Calculated properties

At the r2SCAN+rVV10 level, Pd₃Ru (space group Pm3̄m, #221) shows a density of states within about 0.2 eV of the Fermi level of 1.433 states/eV per atom, a mean Fermi velocity of 3.526 10⁵ m/s, a Drude plasma energy (mean over directions) of 7.570 eV and a resistivity times mean free path, ρλ (mean over directions) of 4.522 10⁻¹⁶ Ω m².